{"compound": "Rb2VO3", "space_group": "No. 64", "system": "temperature: 300", "method": "Boltzmann equation in r2SCAN+U", "remark": "without scattering by spins", "average lattice thermal conductivity at 300 K (r2SCAN+U) [W/mK]": 1.34, "minimum over directions of the lattice thermal conductivity κ_l at 300 K from Boltzmann transport using r2SCAN with a Hubbard U correction [W/mK]": 1.01, "ratio of maximum to minimum directional lattice thermal conductivity at 300 K from the Boltzmann transport equation with r2SCAN+U": 1.87}
{"compound": "Nb6RhPd(111) slab", "space_group": "No. 200", "method": "r²SCAN", "surface energy σ [J/m²]": 2.55}
{"compound": "Zr6AgIn", "space_group": "No. 200", "method": "phonons alone in r2SCAN, at 300 K", "r2SCAN electron mean free path at 300 K [nm]": 4.0}
{"compound": "Sr2Si5N8", "space_group": "Pmn21", "method": "the Bethe-Salpeter equation (on r2SCAN's bands, from G0W0's gap)", "calculated lowest dipole-allowed excitonic transition energy (using the G_0W_0 gap) [eV]": 5.09}